Calculated properties

DFT (r2SCAN) run on amorphous gallium-zinc oxide (5:1 Ga:Zn), Ga atom (neighbours O at 1.87, 1.95, 2.00 and 2.02 Å; H at 1.69 Å; nearest metal Ga at 2.99 Å; 1.69 Å from the defect) at an O vacancy holding two H (charge 0; as two H on metals; the missing O was bonded to 2 Ga and 1 Zn; nearest metals Ga at 1.7 Å, Ga at 1.9 Å, Zn at 2.0 Å, Ga at 3.0 Å and Ga at 3.2 Å) (remark: such values missed their lab check; a learned potential made the glass) finished: ⁷¹Ga NMR quadrupolar coupling parameter C_Q = 17.7 MHz, quadrupole asymmetry parameter η = 0.71
LAK on r2SCAN geometries run on amorphous multicomponent oxide with In, Ga and Zn cations in a mole ratio of 2:3:1, Ga atom (bonded to 4 O; 4.00 Å from the defect) at an O vacancy holding one H (charge +1; as H on metal; the missing O was bonded to 2 In and 2 Ga; nearest metals Ga at 1.9 Å, Ga at 2.2 Å, In at 2.4 Å, In at 2.4 Å and Zn at 3.5 Å) (remark: such values missed their lab check; a learned potential made the glass) finished: ⁷¹Ga NMR quadrupolar coupling parameter C_Q = 17.0 MHz